Calculated properties

According to r2SCAN ΔSCF on r2SCAN+rVV10 geometries, a surface In atom (bonded to 3 O; 1.3 Å below the adsorbate-free surface's top heavy atom) beside reacted Si2H6 (split into H3OSi (with O from the slab, with no bond to the surface) and SiH3 (on O)) on bare amorphous InGaZnO4 (coverage 0.86 per nm²) (remark: its lab check passed, but had no case like this; one small patch, and a learned potential made the glass; its calibration, in a metal, may not carry over; other products may be lower) has a binding energy E_b of the indium 3d5/2 level with respect to the vacuum level of the surface without adsorbates (calibrated to one measured line) of 450.11 eV.